amorphous InGaZnO4 (cooled at 270 K/ps), O atom (bonded to 1 In and 3 Zn; 2.69 Å from the defect) at an O vacancy holding two H (charge +2; as one H on metal and a hydroxyl; the missing O was bonded to 1 In, 1 Ga and 2 Zn; nearest metals Ga at 1.8 Å, In at 2.1 Å, Zn at 2.4 Å, Zn at 2.5 Å and In at 3.5 Å) | r²SCAN (remark: such values missed their lab check; a learned potential made the glass) | quadrupole coupling C_Q of ¹⁷O: 1.52 MHz | field-gradient asymmetry η: 0.57
a-InGaZnO (In:Ga:Zn = 1:1:2), O atom (bonded to 2 In and 2 Zn; 3.15 Å from the defect) at interstitial H (charge -1; as H on metal; nearest metals Zn at 1.6 Å, Zn at 1.9 Å, Zn at 2.6 Å, Ga at 2.8 Å and Zn at 3.2 Å) | HSE06 on r2SCAN geometries (remark: such values missed their lab check; a learned potential made the glass; usually not the lowest form at this charge) | quadrupole coupling C_Q of ¹⁷O: -1.84 MHz
a-InGaZnO (In:Ga:Zn = 1:4:1), O atom (bonded to 2 Ga and 1 Zn at 1.83 to 2.01 Å), pristine, quenched model 2 | r²SCAN (remark: such values missed their lab check; a learned potential made the glass; the sign means little, as η is near 1) | quadrupole coupling C_Q of ¹⁷O: -3.67 MHz | field-gradient asymmetry η: 0.93
amorphous In-Ga-Zn oxide (In:Ga:Zn = 2:2:1), O atom (bonded to 2 In and 1 Ga at 1.85 to 2.24 Å), defect-free, quenched sample 1 | r2SCAN with semicore states (remark: such values missed their lab check; a learned potential made the glass) | quadrupole coupling C_Q of ¹⁷O: 4.91 MHz
a-InGaZnO (In:Ga:Zn = 4:2:3), O atom (bonded to 2 In, 1 Ga and 1 Zn; 3.20 Å from the defect) at interstitial H (charge -1; as a hydroxyl; nearest metals Zn at 2.3 Å, Zn at 2.5 Å, Zn at 2.7 Å, In at 2.7 Å and In at 2.8 Å) | LAK on r2SCAN geometries (remark: such values missed their lab check; a learned potential made the glass; it may ionize in a larger cell; metals trap two of the electrons, and in HSE06 such forms are almost never as stable as charge +1) | quadrupole coupling C_Q of ¹⁷O: 2.64 MHz
a-InGaZnO (In:Ga:Zn = 3:1:2), O atom (bonded to 1 In, 1 Ga and 1 Zn; 3.01 Å from the defect) at an O vacancy (charge +2; the missing O was bonded to 2 In, 1 Ga and 1 Zn; nearest metals In at 2.1 Å, In at 2.3 Å, Ga at 2.4 Å, Zn at 2.9 Å and Ga at 3.3 Å) | LAK on r2SCAN geometries (remark: such values missed their lab check; a learned potential made the glass; includes a lasting rearrangement of the glass) | quadrupole coupling C_Q of ¹⁷O: 4.88 MHz
amorphous In-Ga-Zn oxide (In:Ga:Zn = 2:1:2), O atom (bonded to 2 In, 1 Ga and 1 Zn; 3.52 Å from the defect) at an O vacancy holding one H (charge +1; as H on metal; the missing O was bonded to 2 In and 2 Zn; nearest metals In at 2.1 Å, In at 2.3 Å, Zn at 2.5 Å, Zn at 3.1 Å and In at 3.7 Å) | LAK on r2SCAN geometries (remark: such values missed their lab check; a learned potential made the glass) | quadrupole coupling C_Q of ¹⁷O: 0.79 MHz
a-InGaZnO (In:Ga:Zn = 1:3:2), O atom (bonded to 2 Ga and 1 Zn at 1.82 to 2.13 Å), pristine, quenched model 1 | r²SCAN (remark: such values missed their lab check; a learned potential made the glass) | quadrupole coupling C_Q of ¹⁷O: 4.83 MHz | field-gradient asymmetry η: 0.70
amorphous In-Ga-Zn oxide (In:Ga:Zn = 1:2:1), O atom (bonded to 1 In, 1 Ga and 1 Zn; 3.73 Å from the defect) at interstitial H (charge +1; as a hydroxyl; nearest metals Ga at 2.4 Å, Ga at 2.4 Å, Zn at 2.4 Å, Ga at 2.7 Å and Zn at 2.8 Å) | LAK on r2SCAN geometries (remark: such values missed their lab check; a learned potential made the glass) | quadrupole coupling C_Q of ¹⁷O: 5.21 MHz